Simulation summary

orthorhombic magnesium silicon nitride (#33), partner: Mg(0001), face: (1 0 0); a learned potential, on a structure that it relaxed and DFT didn't; Wad on Mg(0001) (MLIP energies and geometry, not DFT-relaxed): 1.32 J/m²; wetting ratio Wad/2γ with Mg(0001) (ML potential at its own optimized geometry, not DFT-optimized): 1.02; γ_int with Mg(0001) (MLIP energy and relaxation, not DFT-relaxed): 1.51 J/m²